When GeSi5C2 (space group Pmm2) is calculated with AM05, the DOS within ~0.2 eV of E$_{F}$ is 0.138 states/eV per atom.
When Al$_{3}$Ni$_{2}$Pd (space group No. 123) is calculated with OFR2, the DOS within ~0.2 eV of E$_{F}$ is 0.390 states/eV per atom.
When NbN2F4 (space group P-1) is calculated with rVV10, the DOS within ~0.2 eV of E$_{F}$ is 0.556 states/eV per atom, the G$_{VRH}$ is 8.18 GPa, the VRH Young's modulus is 21.23 GPa and the VRH Poisson's ratio is 0.298.
When AgSr$_{2}$ (space group No. 139) (using the Ba$_{2}$Ag cell parameters) is calculated with BLYP (remark: doubtful: it relaxed to a cell whose proportions differ from the given one's by over 8%), the DOS within ~0.2 eV of E$_{F}$ is 0.881 states/eV per atom and the ⟨v$_{F}$⟩ is 4.460 10⁵ m/s.
When LaPtAlSi2 (space group I4mm) is calculated with r²SCAN+D3(BJ)-ATM, the DOS within ~0.2 eV of E$_{F}$ is 0.322 states/eV per atom.
When Al$_{2}$AgPt$_{2}$Ru (space group No. 115) is calculated with r2SCAN, the DOS within ~0.2 eV of E$_{F}$ is 0.627 states/eV per atom, the intraband plasma frequency ω$_{p}$ (isotropic average) is 3.157 eV, the bare in-plane plasma frequency ω$_{p}$,ab is 3.546 eV, the intraband plasma frequency ω$_{p}$ (E ∥ c) is 2.179 eV, the orientation-averaged ρλ product is 18.99 10⁻¹⁶ Ω m² and the in-plane ρ$_{0}$ × λ (⊥ c) is 15.11 10⁻¹⁶ Ω m².
We ran PBEsol on SrLaCuIn (space group F-43m) and found that its DOS within ~0.2 eV of E$_{F}$ is 0.729 states/eV per atom, its ⟨v$_{F}$⟩ is 4.162 10⁵ m/s, its G$_{VRH}$ is 17.19 GPa, its VRH Young's modulus is 45.67 GPa, its C$_{11}$ is 60.93 GPa and its C$_{12}$ is 35.94 GPa.
When Ta$_{3}$TiC$_{2}$P$_{2}$ (space group No. 156) is calculated with PBEsol, the DOS within ~0.2 eV of E$_{F}$ is 0.261 states/eV per atom, the G$_{VRH}$ is 162.4 GPa, the VRH Young's modulus is 398.5 GPa, the C$_{11}$ is 409.0 GPa, the C$_{12}$ is 122.5 GPa and the C$_{13}$ is 176.8 GPa.